[DFT (r2SCAN)] La2Cu2O5 [C2/m]: average distance between La and its 8 nearest neighbours = 2.547 angstrom
[DFT (r2SCAN)] SrLa2Mg3Pd6Hg3 [F222]: average distance between La and its 8 nearest neighbours = 3.198 angstrom